Calculated properties

Within hybrid DFT (HSE06), CuAgAs2S2 in Pmc21 (1 + 1 superlattice) is found to have a theoretical bandgap of 0.63 eV. Within DFT (r2SCAN), VZnAlGa in Pmm2 (4/4 superlattice) is found to have an average volume per atom of 14.2 Å³/atom.